Calculated properties

r²SCAN gives Ga4RhRu2Y (R-3m) a real part of the dielectric function at 633 nm of 1.4 and an imaginary permittivity ε″ at 633 nm of 21.

r²SCAN gives In9Ga2Sn (P4/mmm) a real part of the dielectric function at 633 nm of -44 and an imaginary permittivity ε″ at 633 nm of 19.

r²SCAN predicts that MnYSi (P4/nmm) has a real part of the dielectric function at 633 nm of 5.2 and an imaginary permittivity ε″ at 633 nm of 20.

r²SCAN predicts that AgCuSb (F-43m) has a real part of the dielectric function at 633 nm of -1.4 and an imaginary permittivity ε″ at 633 nm of 2.0.

r²SCAN gives Eu2O2Te (I4/mmm) a real part of the dielectric function at 633 nm of 1.9 and an imaginary permittivity ε″ at 633 nm of 0.42.

r²SCAN predicts that Ag3Mg (I4/mmm) has a real part of the dielectric function at 633 nm of -17 and an imaginary permittivity ε″ at 633 nm of 1.8.

r²SCAN predicts that ZnCuZrSc (F-43m) has a real part of the dielectric function at 633 nm of -2.2 and an imaginary permittivity ε″ at 633 nm of 12.

r²SCAN gives Ga2Pt9Mg (P4/mmm) a real part of the dielectric function at 633 nm of 12 and an imaginary permittivity ε″ at 633 nm of 34.

r²SCAN gives ZnTaHf2 (P4/mmm) a real part of the dielectric function at 633 nm of 6.3 and an imaginary permittivity ε″ at 633 nm of 19.

r²SCAN+rVV10 predicts that Y3Sb2Se (P-3m1) has a real part of the dielectric function at 633 nm of 9.4 and an imaginary permittivity ε″ at 633 nm of 7.1.

r²SCAN predicts that In2Ba3 (C2/c) has a real part of the dielectric function at 633 nm of -0.30 and an imaginary permittivity ε″ at 633 nm of 11.

r²SCAN predicts that Al9Ga2Zr4Si (Pmmm) has a real part of the dielectric function at 633 nm of 8.0 and an imaginary permittivity ε″ at 633 nm of 32.